Simulation summary

silicon, substitutional antimony impurity, q = +1, defect density 1×10²⁰ cm⁻³, without phonon-carrier scattering / PBEsol (partly with r2SCAN force constants) + T-matrix and Boltzmann transport (remark: the same calculation in r2SCAN missed its lab check on dopants that give free carriers) / reduction of the lattice thermal conductivity at 300 K 51 % / added thermal resistivity at 300 K 8.1 m K/kW
baddeleyite (zirconium dioxide), substitutional mercury impurity at the zirconium site, spin-polarized, total moment 1 μB at charge state -1 and 0 μB at charge state -2 / DD-r2SCAN (remark: one charge is never the lowest (negative U); the host also self-traps holes; such values missed their lab check) / vertical emission energy if radiative (hole capture at charge -2) 0.84 eV / vertical photoionization energy (hole release from charge -1) 2.67 eV
amorphous Si3N4 with 4.3 NH2 and 4.3 NH per nm², reaction N-H* + AlHMe2 → N-AlMe2* + H2 (AlHMe2 = hydridodimethylaluminium), 1.16 nm² cell, gas at 10 Pa / transition-state theory on optB88-vdW//r2SCAN+rVV10 (remark: r2SCAN+rVV10 missed its lab check on sticking probabilities; a higher saddle may lie on the way; its edge-sharing tetrahedra may be unusually reactive; one patch of a glass that a learned potential made; the slab has a lower form) / Arrhenius activation energy of the reaction from the adsorbed state (250 °C) 0.62 eV / log10 of the rate constant of the reaction from the adsorbed state in s⁻¹ (250 °C) 7.1 / log10 of the reverse rate constant in s⁻¹ (250 °C) 10.6 / log10 of the reaction probability per collision (250 °C) 0.0
single gas-phase pair of neutral Ti and As atoms, lowest-lying state found, rV(r)/(Z_1Z_2) in atomic units / scalar-relativistic r2SCAN (remark: not checked against measurements; r2SCAN's free Ti atom has a configuration that isn't the lowest in CCSD(T)) / screening function (1.5 Å apart) 0.00146 / screening function (1.6 Å apart) 0.000862 / screening function (1.8 Å apart) 2.81e-05 / screening function (2 Å apart) -0.000377
single gas-phase pair of neutral C and I atoms, lowest electronic state found, positive when I carries the partial positive charge / scalar-relativistic r2SCAN / dipole moment (0.2 Å apart) -2.09 D / dipole moment (0.25 Å apart) -2.37 D / dipole moment (0.3 Å apart) -2.79 D / dipole moment (0.35 Å apart) -3.72 D / dipole moment (0.4 Å apart) 2.68 D / dipole moment (0.45 Å apart) 2.60 D
unfunctionalized TiN(100), ordered monolayer of the carboxylic acid C7H6O2 (R-COOH → RCOO* + ½ H2, R = phenyl), coverage 3.74 molecules nm⁻², 1 per surface cell / r2SCAN+rVV10 on rev-vdW-DF2 geometries (remark: not checked against measurements) / reaction energy per molecule (from the uncoated surface and the gas, negative if favourable) -2.84 eV / work function of the uncoated surface 2.80 eV
antiparallel HfSe2 homobilayer with the stacking sequence AbC AcB, planes listed from the bottom, A/B/C for anions, vertical displacement field given as D/ε0, positive values point upward, coordinates frozen, lower vacuum potential subtracted from upper, not counting the external field's own drop / DFT-LDA (remark: not checked against measurements; rough where the gap nearly closes) / electrostatic potential step at 2 V/nm 2215.4 mV
reaction [Ba(H2O)9]²⁺ + C2O4²⁻ ⇌ [Ba(C2O4)(H2O)8] + H2O in aqueous solution, ligand, in any protonation state: oxalate / ωB97M-V/SMD//B3LYP-D4 with no outer waters (remark: this method missed its lab check; the method's mean absolute error on like measurements is 8.1 log units) / log10 of the binding constant at 25 °C 3.9 / standard Gibbs energy of reaction at 25 °C -22.5 kJ/mol
hydrogen interstitial defect in amorphous In-Ga-Zn oxide of metal composition In:Ga:Zn = 1:3:2, q = -1, O–H group with O–Zn = 2.04 Å, O–In = 2.16, 2.29 Å, H···O = 1.43 Å to the next O / DFT (r2SCAN) (remark: a learned potential made the glass; this method's wavenumbers just missed their lab check) / harmonic O-H stretch wavenumber 2215 cm-1 / O-H bond length 1.045 Å / Bader charge of H 0.64 e
thermal ALD of TiSi2 on Si-terminated C54-TiSi2(111) using a TiF4/SiHCl3/H2 pulse sequence, doses: 10 Pa for 2 s then 100 Pa for 10 s then 100 Pa for 10 s, with 5 s purges / a mean-field microkinetic model on RPBE//rev-vdW-DF2 (worse than guessing on published processes) (remark: this model missed its lab check; some by-products' volatility is assumed; saturation is unsure, as dense layers rebuild the surface; no growth of TiSi2; that may be false, as this functional puts deposition too far uphill; not yet steady) / net Si growth per cycle (300 °C) -0.0078 atoms/nm² / net Ti growth per cycle (300 °C) 0.00 atoms/nm² / net Si growth per cycle (400 °C) 0.00 atoms/nm² / net Ti growth per cycle (400 °C) -0.0094 atoms/nm²
the reaction CH3CH2CH2CH* → CH3CH2CH2C* + H* on Si-terminated TiSi(210) (axes b < c < a) / harmonic transition-state theory on rev-vdW-DF2 (remark: this method missed its lab check on barriers) / log10 of the forward rate constant in s⁻¹ (200 °C) 4.8 / log10 of the forward rate constant in s⁻¹ (300 °C) 6.3 / log10 of the forward rate constant in s⁻¹ (400 °C) 7.4 / log10 of the backward rate constant in s⁻¹ (300 °C, per site at unit coverages) 8.9
amorphous-phase Mo65P35, melt-quench model, fixed atomic positions / PBEsol + Kubo-Greenwood (remark: the same calculation in r2SCAN missed its lab check on glasses; a learned potential made the glass) / residual resistivity 148 μΩ cm
amorphous In-Ga-Zn-O (In:Ga:Zn = 5:1:3), O atom (bonded to 3 In and 1 Ga; 3.19 Å from the defect) at interstitial H (charge -1; as H on metal; nearest metals In at 1.8 Å, Ga at 2.0 Å, Ga at 2.6 Å, Zn at 2.8 Å and In at 3.4 Å) / DFT (r2SCAN) (remark: such values missed their lab check; a learned potential made the glass; usually not the lowest form at this charge) / quadrupole coupling C_Q of ¹⁷O -3.14 MHz / field-gradient asymmetry η 0.24
InGaZnO4 in the amorphous state, Zn atom (bonded to 4 O; 3.08 Å from the defect) at interstitial H (charge +1; as a hydroxyl; nearest metals Ga at 2.3 Å, In at 2.6 Å, Ga at 2.6 Å, Zn at 2.7 Å and Ga at 2.9 Å) / DFT (r2SCAN) (remark: not checked against measurements; a learned potential made the glass; without the cell's charged background, about 0.2 eV higher per unit of positive charge; with the core hole its sign may differ) / initial-state Zn 1s binding-energy shift (relative to its element's mean in the defect-free film) 0.12 eV / initial-state Zn 1s binding-energy shift (relative to the same atom without the defect) 0.03 eV
aminated m-HfO2(001) slab carrying bridge-bonded NH2 (3.8 nm⁻²) and bridge-bonded OH (3.8 nm⁻²), full inhibitor layer of aniline (bound by aniline + NH2* → C6H6N* + NH3), 3.8 molecules per nm² in a 1.06 nm² surface cell / r2SCAN+rVV10 (remark: the slab has a lower form) / highest occupied level of the slab (relative to vacuum) -5.36 eV / lowest unoccupied level of the slab (relative to vacuum) -2.59 eV
aqueous-phase oxidation of Si(GeH3)F2-GeH3 (a cluster representing SiGe) at the Si-Ge bond by the HO2⁻ ion, 1 M etchant, +3 explicit H2O, multi-step oxidation / ωB97M-V/SMD//B3LYP-D4 (remark: this method missed its lab check; no saddle was found, so a constrained structure stands in for it) / electronic energy of the first transition state relative to the separated reactants (Si-O forms) -31.5 kJ/mol
thermally activated (plasma-free) ALD of MoSi2 on tetragonal MoSi2(112) with Si termination, half-cycles in the order Mo(PF3)6, SiH3Cl, doses: 10 Pa for 2 s then 100 Pa for 10 s, with 5 s purges / a mean-field microkinetic model on r2SCAN+rVV10//rev-vdW-DF2 (worse than guessing on published processes) (remark: this model missed its lab check; saturation is unsure, as dense layers rebuild the surface; no growth of MoSi2; that may be false, as this functional puts deposition too far uphill) / net Mo growth per cycle (100 °C) 0.00 atoms/nm² / net Si growth per cycle (100 °C) 0.00 atoms/nm² / net Mo growth per cycle (200 °C) 0.00 atoms/nm² / net Si growth per cycle (200 °C) 0.00 atoms/nm² / net Mo growth per cycle (300 °C) 0.00 atoms/nm² / net Si growth per cycle (300 °C) 0.00 atoms/nm²
elementary step MoO2(NH)Br* → MoO2Br* + NH* on the Mo/N termination of β-Mo2N(001) / r2SCAN+rVV10//rev-vdW-DF2 (remark: the same calculation in rev-vdW-DF2 missed its lab check; the program warned about an electronic state) / activation barrier from the adsorbed reactant 1.26 eV
short-circuited metal-insulator-metal stack (metal: Cu(111), insulator: wurtzite Al0.75Y0.25N(0001)), 8 cation layers thick, ordered alloy with minority cations in zigzag chains, fcc Cu strained to match the film, abrupt interfaces, single domain / LDA on r2SCAN+rVV10 geometries (remark: the same calculation in r2SCAN+rVV10 missed its lab check; includes any change in the interface's bonding) / change in the electron barrier on polarization switching (pointing away from the electrode minus toward it) -0.05 eV
a 4-layer stack of MoSe2 in AbA BcB CaC AbA stacking, sites lettered from the bottom, anions in capitals, in an applied vertical field D/ε0, positive upward, atoms held fixed / rev-vdW-DF2 (remark: not checked against measurements) / calculated band gap at -2 V/nm 0.870 eV / calculated band gap at -1 V/nm 0.945 eV / calculated band gap at -0.4 V/nm 0.944 eV / calculated band gap at 0 V/nm 0.924 eV / calculated band gap at 0.4 V/nm 0.889 eV / calculated band gap at 1 V/nm 0.819 eV
bare W(110) surface, reaction [C4H7O]* + Hf(NMe2)4 → NMe2* + [C4H7O]Hf(NMe2)3* (Hf(NMe2)4 = tetrakis(dimethylamido)hafnium) at a full inhibitor layer of butanal (bound by butanal → C4H7O* + ½ H2; 4.0 per nm²), less one molecule per cell,, 1.48 nm² supercell, gas pressure 10 Pa / transition-state theory on rev-vdW-DF2//r2SCAN+rVV10 (remark: not checked against measurements; with estimated vibrations) / log10 of the rate constant of the reaction from the adsorbed state in s⁻¹ (250 °C) -5.3
Be/Hf co-doped rocksalt AlN with 4.17% Be and 4.17% Hf on the cation sites, cell and ions relaxed to zero stress, single Al44Be2Hf2N48 SQS cell / r2SCAN+rVV10 / effective coordination number of Al 5.9 / mean bond length of Al 2.023 Å / effective coordination number of Hf 5.9 / mean bond length of Hf 2.115 Å / effective coordination number of Be 3.1 / mean bond length of Be 1.770 Å
bare Mo(110), reaction [C4H9S]* + Mo(cht)(CO)3 → [C4H9S]Mo(cht)(CO)2* + CO (Mo(cht)(CO)3 = tricarbonyl(cycloheptatriene)molybdenum) at a full inhibitor layer of butanethiol (bound by BuSH → C4H9S* + ½ H2; 5.9 per nm²), 1.54 nm² cell, gas at 10 Pa / transition-state theory on r2SCAN+rVV10 (remark: not checked against measurements; a higher saddle may lie on the way; a spectator ligand has slipped on or left its metal; from a constrained structure, not a true saddle; the products lie above the transition state; the separated products may be too high; with estimated vibrations) / log10 of the net rate per site in s⁻¹, ignoring competing reactions (150 °C) -26.3 / log10 of the net rate per site in s⁻¹, ignoring competing reactions (250 °C) -21.2 / log10 of the net rate per site in s⁻¹, ignoring competing reactions (350 °C) -17.9
the reaction N2* → 2 N* on Ru(0001) precovered with 9.8 NH per nm², 1.02 nm² cell / r2SCAN+rVV10//rev-vdW-DF2 (remark: the same calculation in rev-vdW-DF2 missed its lab check on clean surfaces' barriers; the layer rearranges into a higher form than its reference, and a lower one may exist; the barrier may be too high, as the path starts above the reactants' lowest state) / activation barrier from the adsorbed reactant 2.55 eV